- AlH3(N(CH3)3) adsorbed on Al/Rh-terminated RhAl(110) precovered with 5.9 Cl per nm², 1.01 nm² cell: rev-vdW-DF2 (remark: the layer rearranges into a higher form than its reference, and a lower one may exist) shortest bond from adsorbate Al to surface Rh 2.48 Å, shortest bond from adsorbate Al to surface Al 2.59 Å, shortest bond from adsorbate H to surface Al 1.83 Å, shortest bond from adsorbate H to surface Rh 1.67 Å, Al-N bond length within the adsorbate 2.00 Å, C-N bond length within the adsorbate 1.50 Å